DFT results

| Compound | Symmetry | System | Method | Remark | Energy relative to the unstrained cell [meV/atom] | Mean in-plane stress, positive in tension [GPa] |
|---|---|---|---|---|---|---|
| LiO | P42/mnm | -3% biaxial strain in the (001) plane | PBEsol+D3(BJ) | doubtful: it relaxed to a cell whose proportions differ from the given one's by over 8% | 2.600 | -1.591 |
| β-Ga₂Se₃ | Cc | +4.5% biaxial strain in the (010) plane, other dimensions held | PBEsol+D3 | - | 27.53 | 3.640 |